formula & symmetry & case & measured & method & result \\
\hline
Ga2O3 & P63mc & - & Ga2O3 (β, C2/m): formation enthalpy = -260.3 kcal/mol (298 K) & DFT-r2SCAN & ΔEf -2.06 eV per atom \\
monoclinic Na-Zn-Bi compound NaZnBi6 & P21/m, monoclinic & - & - & r²SCAN+rVV10 & crystal density 9.01 g/cm³; energy relative to competing phases 37 meV atom⁻¹; cohesive energy 2.33 eV per atom; density of states at the Fermi energy 0.18 per eV per atom \\
Nb2Fe & Cmmm & - & - & DFT-r2SCAN & net spin moment 0.38 μB/atom \\
trigonal Cu2Mo2Te5 (copper molybdenum telluride) & P3, trigonal & - & - & r²SCAN+rVV10 & net spin moment 0.00 μB/atom \\
BaBiSbSe2 & P21/m & no spin & - & DFT-r2SCAN & ΔEf -1.09 eV per atom \\
NdRu2O5 & Pnma & - & - & DFT-r2SCAN & V/N 11.4 A^3/atom \\
hexagonal Y2ScZrO5N & P-6m2, hexagonal & - & - & DFT-r2SCAN & net spin moment 0.00 μB/atom \\
LiPN2 & I-42d & (100) surface & - & DFT-r2SCAN & surface formation energy 2.34 J/m2 \\
NaHgAs & Pnma & - & - & DFT-r2SCAN & crystal density 7.14 g/cm³; energy relative to competing phases 22 meV atom⁻¹; cohesive energy 1.80 eV per atom; density of states at the Fermi energy 0.05 per eV per atom \\
triclinic Bi6TcO12 (bismuth technetium oxide) & P-1, triclinic & - & - & DFT-r2SCAN & calculated direct band gap 0.57 eV \\
tetragonal YRh2Si2 (yttrium rhodium silicide) & P4/nmm, tetragonal & nonmagnetic calculation & - & DFT-r2SCAN & crystal density 7.10 g/cm³; cohesive energy 5.99 eV per atom; density of states at the Fermi energy 0.529 per eV per atom \\
trigonal HfTaMoSe6 (hafnium tantalum molybdenum selenide) & P312, trigonal & - & - & r²SCAN+rVV10 & ΔEf -1.06 eV per atom \\
AcFe2Ge2 & I4/mmm & - & - & DFT-PBEsol & net spin moment 0.00 μB/atom \\
orthorhombic MgZnBeO3 (magnesium zinc beryllium oxide) & Pmn21, orthorhombic & - & - & DFT-r2SCAN & crystal density 4.47 g/cm³; energy relative to competing phases 87 meV atom⁻¹; cohesive energy 5.03 eV per atom \\
monoclinic CuFe2Cl6 (copper iron chloride) & Cc, monoclinic & - & - & r²SCAN+U+rVV10 & crystal density 3.00 g/cm³; energy relative to competing phases 100 meV atom⁻¹ \\
trigonal cobalt(II) bromide & P-3m1, trigonal & - & bulk modulus = 24.9 GPa & r²SCAN+rVV10 & compression modulus 26 GPa \\
tetragonal LiGa2SbSe2 & I-4m2, tetragonal & - & - & r²SCAN+rVV10 & ΔEf -0.70 eV per atom \\
MgSc2ZrO6 & R3 & - & - & DFT-r2SCAN & Young modulus 221 GPa \\
8H-silicon carbide & - & - & - & DFT-HSE06 & net spin moment 0.00 μB/atom \\
rhombohedral In3C (indium carbide) & R-3m, rhombohedral & - & - & DFT-r2SCAN & V/N 22.9 A^3/atom \\
hexagonal Hg3BeS4 (mercury beryllium sulfide) & P63mc, hexagonal & - & - & r²SCAN+rVV10 & crystal density 6.93 g/cm³; energy relative to competing phases 59 meV atom⁻¹; cohesive energy 2.73 eV per atom \\
trigonal Ga2MoO6 (gallium molybdenum oxide) & P-31m, trigonal & - & - & DFT-r2SCAN & net spin moment 0.00 μB/atom \\
monoclinic PdAs2S4 & P21/c, monoclinic & - & - & r²SCAN+rVV10 & crystal density 4.25 g/cm³; energy relative to competing phases 41 meV atom⁻¹; cohesive energy 3.49 eV per atom \\
ZnInHfN3 & P3m1 & - & - & DFT-r2SCAN & calculated band gap 0.00 eV \\